First-principles data

At the r2SCAN+D3(BJ) level, OsHBr6 (C2/m) shows a lattice constant a of 6.554 Å, a lattice constant b of 11.15 Å, a lattice constant c of 6.381 Å, a density of 5.165 g/cm³, a mean distance to the nearest neighbour of 2.160 Å and a β of the conventional cell of 112.4 °.
According to DFT-HSE06, SSc₂ (P6₃/mmc) (remark: doubtful: it includes the strain energy of another functional's geometry) has a formation energy of -1.3 eV per atom.